otherwise H-covered Ge(001)-2×1, reaction I* + H* → HI(g) (recombinative desorption) at the two atoms of one dimer (Ge-I and Ge-H), 2.56 nm² cell by HSE06-D3(BJ)//r2SCAN+rVV10 (remark: not checked against measurements) => reaction energy ΔE<sub>r</sub> to the isolated products 2.51 eV
N–O bond cleavage in adsorbed NO on Ir(100), leaving N* and O* by RPBE//rev-vdW-DF2 (remark: not checked against measurements) => ΔE<sub>r</sub> (each adsorbed species calculated separately) -0.39 eV
(01-12) InF<sub>3</sub>, ligand transfer F* + AlCl(CH3)2 → CH3* + AlFCl(CH3), which hands CH3 to a top In atom (originally bonded to 6 F; already with 2 CH3 in place of as many F), 1.17 nm² cell by ωB97M-V//r2SCAN+rVV10 (remark: not checked against measurements; other bonds change too) => overall reaction energy, separated reactants to separated products 0.05 eV, reaction energy before product desorption, relative to the separated reactants -2.89 eV, desorption energy (E<sub>des</sub>) of the gas-phase product 2.94 eV
bond scission of adsorbed POF<sub>3</sub> that gives PF<sub>3</sub>* and O* on rhodium (100) by r2SCAN+rVV10//rev-vdW-DF2 (remark: not checked against measurements) => ΔE<sub>r</sub> (each adsorbed species calculated separately) -0.44 eV